Formula, System, Theory, Remark, Result
*HCHO → *HCO + *H on Ir(111) predosed with fluorine to 13.6 atoms nm⁻², 1.03 nm² of surface per periodic cell, rev-vdW-DF2, not checked against measurements, "reaction energy relative to isolated adsorbed species, without coadsorbate interactions -0.33 eV"
dissociation of adsorbed SiH2OC(CH3)(CHC(CH3)(O)) into adsorbed SiHOC(CH3)(CHC(CH3)(O)) and an adsorbed H atom on the (111) surface of Mo, -, rev-vdW-DF2, not checked against measurements, "reaction energy relative to isolated adsorbed species, without coadsorbate interactions -0.21 eV"
reaction Rh(CH2CHCH)* → Rh* + CH2CHCH* on Si-terminated MnP-type RhSi(011) (axes b < a < c), -, rev-vdW-DF2, this method puts whole depositions too far uphill, "reaction energy relative to isolated adsorbed species, without coadsorbate interactions 0.28 eV"
dissociation step MoO(NH2)Cl(ad) → MoOCl(ad) + NH2(ad) on β-Mo2N(001) with mixed Mo/N termination, -, RPBE//rev-vdW-DF2, this method puts whole depositions too far uphill, "reaction energy relative to isolated adsorbed species, without coadsorbate interactions 0.03 eV"
bare Ru(0001), "reaction Hf(NO3)4 → Hf(NO3)4* (between the inhibitors) at a full inhibitor layer of acetylacetone (enol) (bound by Hacac → C5H7O2* + ½ H2; 2.5 per nm²), 1.57 nm² cell", r²SCAN+rVV10, "not checked against measurements; other bonds change too; the inhibitors move aside, over an unknown barrier", energy change of reaction from isolated reactants to adsorbed products -3.68 eV
SiC(ads) → C(ads) + Si(ads) on CoAl(110) with Al/Co termination, -, rev-vdW-DF2, not checked against measurements, "reaction energy relative to isolated adsorbed species, without coadsorbate interactions -0.61 eV"
the reaction CH2OH* → CH2* + OH* on Al-terminated RuAl(100), -, rev-vdW-DF2, not checked against measurements, "reaction energy relative to isolated adsorbed species, without coadsorbate interactions -0.83 eV"
reaction Rh(CH2CHCHCH2)(Cp)* → Rh(CH2CHCHCH2)* + (Cp)* on Rh(111), -, RPBE//rev-vdW-DF2, this method puts whole depositions too far uphill, "reaction energy relative to isolated adsorbed species, without coadsorbate interactions -0.50 eV"
the reaction CH3CCH* → CH3CC* + H* on Al/Ir-terminated IrAl(110), -, r²SCAN+rVV10//rev-vdW-DF2, not checked against measurements, "reaction energy relative to isolated adsorbed species, without coadsorbate interactions 0.47 eV"
"bare Si0.5Ge0.5(100), with buckled dimers (p(2×2))", "etch step (*Ge)2(*SiBr)GeBr → (*Ge)2GeBr2 + *Si (Br moving from its neighbour; once the site has reacted with 1 Br2), 1.22 nm² cell", r²SCAN+rVV10, not checked against measurements; one random arrangement of the alloy; other bonds change too; the product isn't quite the equation's, reaction energy 0.33 eV
reaction NbH3Cp2* → NbH2Cp2* + H* on Si-terminated NbSi2(10-12), -, optB88-vdW//rev-vdW-DF2, this method puts whole depositions too far uphill, "reaction energy relative to isolated adsorbed species, without coadsorbate interactions -1.03 eV"
*AlH2 → *AlH + *H over W(110), -, rev-vdW-DF2, this method puts whole depositions too far uphill, "reaction energy relative to isolated adsorbed species, without coadsorbate interactions -0.17 eV"